DFT results

| crystal | symmetry | theory | result |
|---|---|---|---|
| CaCr2O4 (calcium chromite) | Cmcm, no. 63 | r²SCAN+U | theoretical direct band gap 2.81 eV |
| C15H12N2O4S | P-1, no. 2 | r²SCAN+rVV10 shifted to the HSE06 gap | n(0) 1.99; clamped-ion dielectric permittivity ε(∞) 3.96; refractive index at a wavelength of 589 nm 2.39; double refraction at long wavelengths 0.771; double refraction for 589 nm light 1.611; photon energy at which the direct absorption coefficient reaches 1 μm⁻¹ 2.40 eV |
| ScIr3B4 | P63/m | r²SCAN | C11 428 GPa; C12 162 GPa; C13 222 GPa; C33 415 GPa; C44 114 GPa |
| Fe2C | P-31m | r²SCAN | average Bader volume per Fe atom 9.8 Å^3; average Bader volume per C atom 8.8 Å^3 |